VCoNi in Imm2; LDA (remark: doubtful: it includes the strain energy of another functional's geometry); mixing energy relative to VNi2 and VCo2 in the Immm structure -4.748 meV/atom